When ordered In₀.₅Ga₀.₅AlO₃ in Cm ((010)-plane biaxial strain: +4.5%) is calculated with DFT (PBE), the electron effective mass is 0.28 m_e.
We ran r²SCAN+D3(BJ) on CdI2-type MgCl₂ ((0001)-plane biaxial strain: +1.5%) and found that its electron effective mass is 0.38 m_e.
We ran DFT (PBEsol) on zinc-blende AlAs in F-43m and found that its electron effective mass is 0.31 m_e. Experimentally, AlAs (F-43m) has an electron mass of 0.35 m_e (zincblende, 300 K).
We ran GLLB-SC on Zn₃Cd₃S₅Te in P3m1 and found that its electron effective mass is 0.16 m_e.
We ran DFT (LDA) on ordered In₀.₇₅Ga₀.₂₅Se₀.₇₅S₀.₂₅ in P3m1 (remark: doubtful: the gap is so narrow that the bands may be inverted) and found that its electron effective mass is 0.06 m_e.
When ordered Ge₀.₂₅Si₀.₇₅ in P2/m (uniaxial strain ∥ [100]: +0.5%) is calculated with GLLB-SC (remark: doubtful), the electron effective mass is 0.27 m_e.
We ran rSCAN on Rb₂SbNbO₆ in Fm3̄m and found that its electron effective mass is 0.33 m_e.
When theta-Al₂O₃ ((001)-plane biaxial strain: +1.6%) is calculated with DFT (PBE), the electron effective mass is 0.36 m_e.